First-principles data

C at an interstitial site near the interface between (1-100)-oriented 4H-SiC and its SiO2 overlayer (defect bonded to 1 O and 1 Si at q = +2 and to 1 O and 2 Si at q = -2, located in amorphous SiO2 5.1 Å from interface 2) was studied in HSE06 (remark: one site in one model; a metastable level; includes a wider rearrangement of the stack; this method missed its lab check; includes rebonding), where its fixed-geometry +1 → 0 level above the valence-band edge of 4H-SiC equals 2.86 eV, its ionic relaxation energy in charge state 0 after a vertical transition from charge state +1 equals 1.77 eV and its total mass-weighted displacement, +1/0 equals 22.0 amu^½ Å.